Computed values

(110) orthorhombic Pd₇SnP₂ surface (Fmmm, No. 69), 7.9 Å thick film; BEEF-vdW (remark: doubtful: it includes the strain energy of another functional's geometry); surface energy σ 1.1 J m-2
(110) orthorhombic Cu₂O surface (Cmcm, No. 63), 13.1 Å thick film; MACE-MPA-0 (machine-learned potential); surface energy σ 0.3 J m-2
(101̄0) hexagonal La₃Au₂Ag₃ surface (P6̄2m, No. 189), 19.3 Å thick film; PET-MAD-S 1.6 (machine-learned potential); surface energy σ 1.1 J m-2
MnPd3Ga2 (P4/mmm), (110) surface, 6.6 Å film; PBEsol; surface energy σ 1.1 J m-2
Fe5Ir (Cmmm), (100) surface, 4.0 Å film; LDA (remark: doubtful: it includes the strain energy of another functional's geometry); surface energy σ 3.4 J m-2
(100) tetragonal ZrPd₇As₂ surface (I4/mmm, No. 139), 6.1 Å thick film; PBEsol; surface energy σ 1.5 J m-2
Co2Pd2Ni3 (R3m), (11-20) surface, 3.9 Å film; r²SCAN; surface energy σ 2.0 J m-2
(010) monoclinic Rb₂CdSbH surface (P2₁/m, No. 11), 9.4 Å thick film; PBEsol; surface energy σ 0.3 J m-2
(010) monoclinic CdZn₃S₂Se₂ surface (Cm, No. 8), 9.9 Å thick film; Stillinger-Weber (force field); surface energy σ 1.0 J m-2
(112̄0) hexagonal Sc₂SnN surface (P6₃/mmc, No. 194), 8.2 Å thick film; PET-OMat-S (machine-learned potential); surface energy σ 1.2 J m-2
(100) orthorhombic Sb₂Te₃ surface (Fdd2, No. 43), 9.9 Å thick film; PET-MAD-S 1.6 (machine-learned potential); surface energy σ 0.2 J m-2
(110) cubic TiPdZnAl surface (F4̄3m, No. 216), 8.7 Å thick film; optB86b-vdW (remark: doubtful: it includes the strain energy of another functional's geometry); surface energy σ 1.5 J m-2